{"formula": "cubic diamond (carbon)", "case": "substitutional O adjacent to substitutional Be, charge -1, spin 1/2, about Cs symmetry, nucleus: C with 4 C at 1.54 to 1.55 Å, 2.52 Å from the atom with the most spin, mean of 2 alike", "xc": "HSE", "smallest-magnitude principal value of the ¹³C hyperfine tensor [MHz]": 10.1, "A(¹³C) principal value (second largest in magnitude) [MHz]": 10.7, "largest-magnitude principal value of the ¹³C hyperfine tensor [MHz]": 14.6, "core-polarization contribution to the ¹³C isotropic hyperfine coupling constant [MHz]": -0.94}